Computed values

Within r2SCAN + Boltzmann transport, annealed fcc Ir(110) surface with 15.1 randomly deposited O atoms per nm² (mean of 2 samples, 125 Å² surface cell) (remark: this method missed its lab check) is found to have a 1 − p, with p the Fuchs specularity parameter (0 for specular reflection) of 0.909, a ⟨Δρ·d⟩ per surface, average over current directions, thick film of 6.35 μΩ cm nm, a dρ/d(1/t) per surface in the thick-film limit, J ∥ [1$\bar{1}$0] of 5.02 μΩ cm nm and a dρ/d(1/t) per surface in the thick-film limit, J ∥ [001] of 7.67 μΩ cm nm. Within PBEsol + non-self-consistent spin-orbit coupling on rescaled r2SCAN geometries, a suspended 1.58 nm diameter [2$\bar{1}$$\bar{1}$0]-oriented nanowire of MoP (P$\bar{6}$m2) (44 atoms per repeat, as Mo22P22, 300 K, current along the wire) (remark: not checked against measurements; functionals differ widely on its moments; the k-mesh may miscount a channel) is found to have a ballistic conductance of 10.5 G₀, an area-normalized ballistic conductance of 0.420 ×10¹⁵ S/m², a bulk-normalized ballistic conductance per area of 0.669 and a bulk-normalized conductivity (CRTA, same τ as bulk) of 0.304. Within r2SCAN on r2SCAN+rVV10 geometries, an O atom (bonded to C, and to Cu of the surface; one of 2 alike) of intact adsorbed W(CO)6 on clean Cu(111) (coverage 1.14 per nm²) (remark: at best metastable, as a reacted form is lower) is found to have an O Bader charge (ground state) of -1.16 e, a net Bader charge of the core-ionized oxygen atom, core-hole charge included of -0.77 e and a Bader electrons gained by the adsorbate upon core-hole creation (overestimates the charge transfer) of 0.93. Within r2SCAN + harmonic transition-state theory, a regular O atom near the interface of amorphous Al2O3 on β-Ga2O3(-201) (3.4 Å into the amorphous Al2O3 from interface 1, total charge +1, reaction: O-H → H on another O, sought towards the channel's middle) (remark: one path at one site in one model; the reactants have a lower arrangement; only H's modes are counted, with one too many at the saddle; no tunnelling; not checked against measurements) is found to have a KIE (k$_H$/k$_D$) of the forward reaction at 125 °C of 2.4 and a KIE (k$_H$/k$_D$) of the forward reaction at 400 °C of 1.6.